Simulation summary

aluminum dopant occupying germanium site 4 in atomic plane 3, surrounded by 1 Ti, 1 Ge and 3 Si atoms, in sample 4 of the interface between Si0.5Ge0.5 and amorphous Ti0.33(Si,Ge)0.67
functional: HSE06+SOC
energy of segregation from the bulk: -0.757 eV
change in electron barrier height (ΔΦB,n): 0.501 eV

As_Si at the a-Ti0.33(Si,Ge)0.67/Si0.5Ge0.5 contact (sample 4, plane 5, site 1, neighbours: 1 Ge, 3 Si)
functional: HSE06+SOC
energy of segregation from the bulk: -0.292 eV
change in electron barrier height (ΔΦB,n): -0.865 eV

wide model 9 of the a-Ti0.50(Si,Ge)0.50/Si0.5Ge0.5 interface with C_Ge in plane 2 (site 5, first shell of 3 Ge and 1 Si)
functional: r2SCAN (VASP, relaxed)
energy of segregation from the bulk: 0.374 eV
change in electron barrier height (ΔΦB,n): 0.0262 eV
volume increase due to the dopant: -14.4 Å^3

sample 21 of the junction between Si0.5Ge0.5 and amorphous Ti0.50(Si,Ge)0.50 with S-for-Ge substitution in plane 1 (site 3, first coordination shell: 1 Ti, 3 Si)
functional: r2SCAN (VASP, relaxed)
energy of segregation from the bulk: -2.60 eV
change in electron barrier height (ΔΦB,n): 0.0261 eV
volume increase due to the dopant: 8.77 Å^3

interstitial B in the amorphous film of an a-Ti0.50Si0.50/Si contact (site 3, 1 Ti and 3 Si neighbors, sample 1)
functional: PET-MAD (a learned potential, unrelaxed)
energy of segregation from the bulk: -0.473 eV

sample 1 of the Ge/amorphous Ni0.50Ge0.50 junction with C in place of Ge at site 1 of the film (neighbour shell of 4 Ge)
functional: PET-MAD (a learned potential, unrelaxed)
energy of segregation from the bulk: 0.223 eV

Sb-for-Si substitution in layer 1 of a-Ti0.50Si0.50/Si interface sample 27 (site 1, NN: 1 Ti + 4 Si)
functional: PET-MAD (a learned potential, unrelaxed)
energy of segregation from the bulk: -0.0399 eV

sample 4 of the a-Ti0.50(Si,Ge)0.50/Si0.5Ge0.5 contact stack with Ga in place of Ge in the film (site 3, coordination shell of 4 Ti, 2 Ge and 1 Si)
functional: r2SCAN (our DFT code, unrelaxed, k points: 4)
energy of segregation from the bulk: -0.395 eV
change in electron barrier height (ΔΦB,n): 0.053 eV

P for Si in plane 4 (site 1, with 4 Si as neighbours) at a contact of amorphous Ti0.50Si0.50 on Si, sample 3
functional: PET-MAD (a learned potential, unrelaxed)
energy of segregation from the bulk: 0.208 eV

S-for-Ge substitution in layer 1 of a-Ti0.50Ge0.50/Ge interface sample 3 (site 4, NN: 2 Ti + 3 Ge)
functional: PET-MAD (a learned potential, unrelaxed)
energy of segregation from the bulk: -1.61 eV

B dopant occupying the Ge position at site 1, next to 1 Ti and 4 Ge, within amorphous Ti0.33(Si,Ge)0.67 in contact with Si0.5Ge0.5 (sample 2)
functional: r2SCAN (VASP, relaxed)
energy of segregation from the bulk: 0.219 eV
change in electron barrier height (ΔΦB,n): 0.124 eV
volume increase due to the dopant: -9.99 Å^3

As for Si in plane 1 (site 5, with 1 Ti and 4 Si as neighbours) at a contact of amorphous Ti0.50Si0.50 on Si, wide sample 6
functional: r2SCAN (VASP, relaxed)
energy of segregation from the bulk: -0.452 eV
change in electron barrier height (ΔΦB,n): -0.0671 eV
volume increase due to the dopant: 0.641 Å^3